[HSE06-D3(BJ)//r2SCAN+rVV10] F-Si(100) surface (2×1, 1 F on each dimer atom), etch step (*Si)2CF2 + HF(g) → (*Si)CHF2 + *SiF (HF breaking the C-Si back bond; once the site has reacted with 1 F2; C in place of the reacting Si atom), cell area 1.18 nm² (remark: r2SCAN+rVV10 missed its lab check on barriers): reaction barrier measured from the adsorbed initial state = 2.19 eV, transition state energy ETS referenced to the free reactants = 1.97 eV, reverse activation barrier = 3.08 eV, overall reaction barrier, taken as the greatest climb from any state to one after it = 2.19 eV
[r2SCAN+rVV10] (101)-oriented α-cristobalite SiO2 capped with 4.9 NH2 per nm² of surface, reaction NH2* + aniline → NHPh* + NH3, surface cell area 1.63 nm² (remark: this method missed its lab check on barriers; the slab has a lower form; the surface is metastable, as it has a lower form): energy barrier with respect to the adsorbed state = 1.55 eV, ΔETS (vs. separated reactants) = 0.82 eV